With ωB97X-D3(BJ), we obtain for gaseous WCl5(OSiMe3) (name: pentachloro(trimethylsiloxo)tungsten) a largest chlorine–tungsten–oxygen bond angle of 175 °.